Relaxed structures from a DFT study of the step Si-H* + SiPh(OMe)3 → Si-SiPh(OMe)2* + MeOH on Si(100)-(2×1), with one H on each dimer atom

They can include metastable forms, forms that only their symmetry keeps from distorting, and reference structures, such as a clean host or a free molecule. Many lattices were held, and may come from another functional. Learned potentials proposed many of the starting structures, and made any amorphous part.

A slab (8 C, 34 H, 2 O and 57 Si atoms), relaxed in r2SCAN+rVV10 with the first 32 atoms held:
101
Lattice="10.8715 0 0 0 10.8715 0 0 0 24" pbc="T T F"
H 0.806 0.806 4.756
H 6.239 0.804 4.75
H 1.912 1.912 4.756
H 7.35 1.914 4.75
H 3.524 3.524 4.756
H 8.957 3.522 4.75
H 4.63 4.63 4.756
H 10.068 4.632 4.75
H 0.804 6.239 4.75
H 6.242 6.242 4.756
H 7.348 7.348 4.756
H 1.914 7.35 4.75
H 3.522 8.957 4.75
H 8.959 8.959 4.756
H 4.632 10.068 4.75
H 10.066 10.066 4.756
Si 0 0 5.678
Si 5.436 0 5.678
Si 2.718 2.718 5.678
Si 8.154 2.718 5.678
Si 0 5.436 5.678
Si 5.436 5.436 5.678
Si 2.718 8.154 5.678
Si 8.154 8.154 5.678
Si 4.077 1.359 7.037
Si 9.513 1.359 7.037
Si 1.359 4.077 7.037
Si 6.795 4.077 7.037
Si 4.077 6.795 7.037
Si 9.513 6.795 7.037
Si 1.359 9.513 7.037
Si 6.795 9.513 7.037
Si 8.13 0.024 8.393
Si 5.46 2.693 8.391
Si 10.847 2.743 8.393
Si 8.177 5.412 8.391
Si 2.693 5.459 8.392
Si 0.021 8.132 8.392
Si 5.413 8.177 8.392
Si 2.743 10.849 8.39
Si 1.36 1.359 9.66
Si 4.075 4.073 9.661
Si 6.796 6.793 9.662
Si 9.509 9.511 9.667
Si 6.796 1.361 9.834
Si 9.51 4.078 9.834
Si 1.354 6.795 9.83
Si 4.078 9.514 9.831
Si 0.002 0.001 10.972
Si 2.718 2.715 10.977
Si 5.435 5.432 10.971
Si 8.147 8.153 10.981
Si 5.439 0 11.232
Si 8.153 2.72 11.238
Si 10.865 5.439 11.234
Si 2.713 8.156 11.224
Si 9.595 1.28 12.467
Si 4.002 1.432 12.469
Si 1.433 4 12.464
Si 6.712 4.157 12.476
Si 4.15 6.718 12.452
Si 9.43 6.878 12.478
Si 6.876 9.444 12.472
Si 1.277 9.588 12.465
Si 2.214 0.5 13.681
Si 0.519 2.206 13.683
Si 4.914 3.229 13.683
Si 3.219 4.936 13.676
Si 7.631 5.956 13.691
Si 5.926 7.657 13.675
Si 10.358 8.673 13.691
Si 8.653 10.383 13.706
H 8.249 2.699 14.871
H 2.584 0.126 15.079
H 0.17 2.578 15.084
H 5.264 2.858 15.085
H 2.845 5.316 15.071
H 7.998 5.582 15.091
H 5.506 8.018 15.062
H 10.749 8.288 15.079
O 6.372 10.854 15.832
Si 8.013 0.002 15.912
C 8.275 2.697 15.97
H 7.294 3.018 16.336
H 9.032 3.411 16.298
O 8.611 1.418 16.487
H 7.112 8.163 16.631
H 4.605 10.448 16.786
C 5.531 0.124 16.976
H 5.289 1.18 17.137
C 8.678 9.581 17.066
C 8.05 8.332 17.155
C 9.89 9.766 17.745
H 10.396 10.725 17.685
C 8.609 7.3 17.9
H 6.005 10.594 17.879
H 8.106 6.34 17.959
C 10.453 8.734 18.488
C 9.815 7.499 18.564
H 0.523 8.889 19.004
H 10.258 6.693 19.139

A slab (8 C, 34 H, 2 O and 57 Si atoms), relaxed in rev-vdW-DF2 with the first 32 atoms held:
101
Lattice="10.8715 0 0 0 10.8715 0 0 0 24" pbc="T T F"
H 0.806 0.806 4.756
H 6.239 0.804 4.75
H 1.912 1.912 4.756
H 7.35 1.914 4.75
H 3.524 3.524 4.756
H 8.957 3.522 4.75
H 4.63 4.63 4.756
H 10.068 4.632 4.75
H 0.804 6.239 4.75
H 6.242 6.242 4.756
H 7.348 7.348 4.756
H 1.914 7.35 4.75
H 3.522 8.957 4.75
H 8.959 8.959 4.756
H 4.632 10.068 4.75
H 10.066 10.066 4.756
Si 0 0 5.678
Si 5.436 0 5.678
Si 2.718 2.718 5.678
Si 8.154 2.718 5.678
Si 0 5.436 5.678
Si 5.436 5.436 5.678
Si 2.718 8.154 5.678
Si 8.154 8.154 5.678
Si 4.077 1.359 7.037
Si 9.513 1.359 7.037
Si 1.359 4.077 7.037
Si 6.795 4.077 7.037
Si 4.077 6.795 7.037
Si 9.513 6.795 7.037
Si 1.359 9.513 7.037
Si 6.795 9.513 7.037
Si 8.131 0.024 8.405
Si 5.46 2.694 8.403
Si 10.848 2.742 8.404
Si 8.177 5.412 8.402
Si 2.694 5.459 8.404
Si 0.021 8.132 8.404
Si 5.413 8.177 8.404
Si 2.743 10.849 8.402
Si 1.361 1.36 9.684
Si 4.076 4.073 9.684
Si 6.797 6.794 9.686
Si 9.509 9.512 9.691
Si 1.354 6.794 9.85
Si 6.796 1.361 9.853
Si 9.51 4.078 9.853
Si 4.079 9.516 9.85
Si 0.003 0.003 11.008
Si 2.72 2.715 11.012
Si 5.435 5.432 11.005
Si 8.148 8.154 11.016
Si 5.44 0.002 11.262
Si 8.153 2.721 11.265
Si 10.865 5.439 11.263
Si 2.714 8.157 11.25
Si 9.595 1.285 12.51
Si 4.005 1.432 12.513
Si 1.432 4.003 12.505
Si 6.714 4.156 12.517
Si 4.147 6.722 12.492
Si 9.434 6.877 12.519
Si 6.875 9.447 12.515
Si 1.281 9.586 12.506
Si 2.219 0.496 13.735
Si 0.52 2.209 13.737
Si 4.915 3.23 13.738
Si 3.215 4.943 13.729
Si 7.634 5.954 13.741
Si 5.922 7.661 13.727
Si 10.364 8.671 13.744
Si 8.653 10.387 13.757
H 8.227 2.703 14.936
H 2.593 0.112 15.143
H 0.172 2.59 15.149
H 2.832 5.332 15.134
H 5.495 8.023 15.125
H 10.766 8.278 15.141
H 5.27 2.856 15.151
H 8.008 5.577 15.15
O 6.347 10.84 15.871
C 8.271 2.708 16.044
Si 8.002 10.868 15.972
H 7.294 3.051 16.426
H 9.051 3.42 16.356
O 8.596 1.423 16.57
H 7.134 8.116 16.652
H 4.551 10.43 16.792
C 5.482 0.106 17.005
C 8.68 9.565 17.124
H 5.238 1.17 17.171
C 8.075 8.297 17.185
C 9.89 9.764 17.814
H 10.378 10.743 17.776
C 8.655 7.259 17.916
H 5.941 10.566 17.921
H 8.168 6.28 17.955
C 10.474 8.725 18.541
C 9.86 7.471 18.591
H 0.545 8.893 19.071
H 10.321 6.657 19.157

A slab (8 C, 34 H, 2 O and 57 Si atoms), relaxed in PBEsol with the first 32 atoms held:
101
Lattice="10.8715 0 0 0 10.8715 0 0 0 24" pbc="T T F"
H 0.806 0.806 4.756
H 6.239 0.804 4.75
H 1.912 1.912 4.756
H 7.35 1.914 4.75
H 3.524 3.524 4.756
H 8.957 3.522 4.75
H 4.63 4.63 4.756
H 10.068 4.632 4.75
H 0.804 6.239 4.75
H 6.242 6.242 4.756
H 7.348 7.348 4.756
H 1.914 7.35 4.75
H 3.522 8.957 4.75
H 8.959 8.959 4.756
H 4.632 10.068 4.75
H 10.066 10.066 4.756
Si 0 0 5.678
Si 5.436 0 5.678
Si 2.718 2.718 5.678
Si 8.154 2.718 5.678
Si 0 5.436 5.678
Si 5.436 5.436 5.678
Si 2.718 8.154 5.678
Si 8.154 8.154 5.678
Si 4.077 1.359 7.037
Si 9.513 1.359 7.037
Si 1.359 4.077 7.037
Si 6.795 4.077 7.037
Si 4.077 6.795 7.037
Si 9.513 6.795 7.037
Si 1.359 9.513 7.037
Si 6.795 9.513 7.037
Si 8.13 0.025 8.392
Si 5.463 2.691 8.391
Si 10.846 2.744 8.392
Si 8.179 5.41 8.392
Si 2.693 5.46 8.391
Si 0.023 8.131 8.392
Si 5.412 8.178 8.392
Si 2.744 10.847 8.391
Si 1.359 1.36 9.66
Si 4.077 4.074 9.657
Si 6.797 6.795 9.662
Si 9.511 9.513 9.665
Si 6.798 1.359 9.834
Si 9.511 4.076 9.835
Si 1.357 6.795 9.83
Si 4.079 9.514 9.832
Si -0.001 0.003 10.976
Si 2.721 2.716 10.974
Si 5.436 5.433 10.971
Si 8.149 8.157 10.982
Si 8.155 2.715 11.238
Si 10.868 5.439 11.229
Si 2.715 8.156 11.224
Si 5.442 10.87 11.231
Si 9.592 1.277 12.476
Si 4.005 1.433 12.462
Si 1.435 4.002 12.457
Si 6.715 4.154 12.469
Si 4.151 6.719 12.454
Si 9.437 6.879 12.47
Si 6.88 9.445 12.476
Si 1.279 9.588 12.461
Si 2.215 0.505 13.67
Si 0.525 2.205 13.674
Si 4.914 3.232 13.674
Si 3.223 4.932 13.669
Si 7.637 5.953 13.674
Si 5.938 7.65 13.67
Si 10.359 8.675 13.685
Si 8.656 10.374 13.722
H 8.314 2.65 14.812
H 2.588 0.131 15.082
H 0.179 2.58 15.091
H 5.268 2.86 15.09
H 2.848 5.308 15.08
H 8.005 5.58 15.089
H 5.546 8.005 15.081
H 10.752 8.289 15.086
O 6.378 10.825 15.848
C 8.288 2.681 15.923
Si 8.029 10.858 15.945
H 7.277 3.01 16.229
H 9.026 3.429 16.26
O 8.616 1.43 16.498
H 7.364 8.034 16.488
H 4.538 10.55 16.718
C 5.535 0.067 16.988
C 8.172 8.31 17.181
C 8.679 9.619 17.176
H 5.427 1.124 17.295
H 5.925 10.357 17.845
H 8.269 6.333 18.047
H 10.113 0.09 18.08
C 8.677 7.35 18.056
C 9.711 9.942 18.071
C 9.705 7.686 18.937
C 10.22 8.982 18.944
H 10.107 6.932 19.623
H 0.154 9.247 19.637
